First-principles data

mBEEF run on BaIr2In9 (P6/mmm), tin substituting for indium (Sn_In) (10-fold site), 1/18 substitution finished: N(E) within ~0.4 eV of EF = 0.269 states/eV per atom
r2SCAN run on IrCu2O5 (C2/c), selenium substituting for oxygen (Se_O) (2-fold site), 1/30 substitution finished: N(E) within ~0.4 eV of EF = 0.626 states/eV per atom